{"formula": "Cs2PbMnBr6", "sg": "No. 164", "xc": "HSE06", "highest Mn on-site moment magnitude within atom-centered spheres [μ_B]": 4.57}
{"formula": "SrRu2Al9", "sg": "P6/mmm", "xc": "r2SCAN", "ρλ along the worst axis [×10⁻¹⁶ Ω m²]": 27.1}
{"formula": "RbK2AsCl6", "sg": "No. 146", "xc": "r2SCAN+rVV10", "electric field gradient Vzz at Rb [×10²¹ V/m²]": 1.55, "Rb-site field-gradient asymmetry parameter": 0.00, "unsigned quadrupole coupling constant (QCC) of Rb [MHz]": 5.01, "highest Rb NQR frequency [MHz]": 2.50, "electric field gradient Vzz at As [×10²¹ V/m²]": -0.33, "As-site field-gradient asymmetry parameter": 0.00}
{"formula": "Ga3AsTe3", "sg": "No. 8", "xc": "r2SCAN+rVV10", "formation energy per atom [eV/atom]": -0.38}
{"formula": "Cs2Se3S2", "sg": "No. 12", "xc": "r2SCAN+rVV10", "formation energy per atom [eV/atom]": -0.68}
{"formula": "La2ZnSn", "sg": "No. 225", "xc": "r2SCAN", "G-modulus [GPa]": 22.9, "elastic modulus (E) [GPa]": 60.1, "Poisson ratio": 0.31, "density [g/cc]": 6.63, "bulk modulus B [GPa]": 54.0, "universal anisotropy index A^U": 1.4}
{"formula": "MnZn6Ga", "sg": "No. 38", "xc": "r2SCAN", "D(EF) [per eV per atom]": 0.31}
{"formula": "Ni2AsSe2", "sg": "P63/mmc", "xc": "r2SCAN+rVV10", "average interband dielectric loss factor ε″ over the 800–2500 nm band": 37}
{"formula": "Tl2CmP2S7", "sg": "C2/m", "xc": "HSE06", "theoretical smallest direct band-gap energy Eg,dir [eV]": 3.06, "theoretical fundamental gap including spin–orbit effects [eV]": 2.99}
{"formula": "CaC2-type LuC2", "sg": "No. 139", "xc": "r2SCAN", "G-modulus [GPa]": 51.5, "elastic modulus (E) [GPa]": 137, "Poisson ratio": 0.33, "density [g/cc]": 8.67, "bulk modulus B [GPa]": 126, "universal anisotropy index A^U": 14, "lab value": "density = 8.728 g/cm³ (X-ray)"}
{"formula": "Bi2AuNpO8", "sg": "No. 2", "xc": "r2SCAN shifted to the HSE06 gap", "RI (long-wavelength limit)": 2.36, "electronic dielectric constant": 5.58, "index of refraction at 589 nm": 2.49, "zero-frequency electronic birefringence Δn(0)": 0.400, "optical anisotropy Δn (589 nm)": 0.461, "direct absorption onset at α = 1 μm⁻¹ [eV]": 2.54}
{"formula": "PtIrTe6", "sg": "R-3", "xc": "r2SCAN+rVV10", "D(EF) [per eV per atom]": 0.35}
{"formula": "Mg4Rh5Ge", "sg": "No. 123", "xc": "r2SCAN", "formation energy per atom [eV/atom]": -0.53}
{"formula": "Sc5Sn2Ge2", "sg": "No. 64", "xc": "r2SCAN", "occupation n_4s per Ge atom": 1.4, "occupied Ge 4s band centre relative to EF [eV]": -8.58, "occupation n_4p per Ge atom": 3.3, "occupied Ge 4p band centre relative to EF [eV]": -2.45}
{"formula": "Ca5Sn2Bi6", "sg": "No. 55", "xc": "r2SCAN+rVV10", "D(EF) [per eV per atom]": 0.021}
{"formula": "Ba3Al2Te6", "sg": "No. 15", "xc": "r2SCAN+rVV10", "conduction-band density-of-states effective mass [m0]": 0.95, "effective density of states in the conduction band at room temperature [per cm³]": 2.3e+19, "splitting between the lowest and second-lowest conduction bands [eV]": 0.14, "valence-band hole effective mass [m0]": 0.90, "hole density-of-states effective mass [m0]": 0.93, "Nv at room temperature [per cm³]": 2.2e+19}